{"formula": "splitting of chemisorbed Ti(CH3)2 into adsorbed Ti(CH2)(CH3) and a hydrogen adatom on Si-terminated C54-type TiSi2(111)", "xc": "r²SCAN+rVV10//rev-vdW-DF2", "remark": "this method puts whole depositions too far uphill", "surface reaction energy ΔE, each adsorbate in its own cell [eV]": -0.04}
{"formula": "C2H4* → 2 CH2* on Ru(10-15)", "xc": "r²SCAN+rVV10//rev-vdW-DF2", "remark": "not checked against measurements", "surface reaction energy ΔE, each adsorbate in its own cell [eV]": 0.03}
{"formula": "model native oxide of Cu: Cu2O(100), bridging OH coverage 5.6 per nm²", "case": "reaction O-H* + HfCp(OMe)3 → O-Hf(C5H5)(OMe)2* + MeOH (HfCp(OMe)3 = (cyclopentadienyl)trimethoxohafnium), 1.43 nm² of surface per supercell", "xc": "r²SCAN+rVV10", "remark": "not checked against measurements", "final-state energy with products adsorbed, relative to reactants at infinite separation [eV]": -1.65, "reaction energy from the separated reactants to the separated products [eV]": -0.99, "byproduct desorption energy, E_des [eV]": 0.65}
{"formula": "CH3NH(a) → CH3N(a) + H(a) on the Si-terminated (110) face of Mo3Si", "xc": "optB88-vdW//rev-vdW-DF2", "remark": "not checked against measurements", "surface reaction energy ΔE, each adsorbate in its own cell [eV]": 0.34}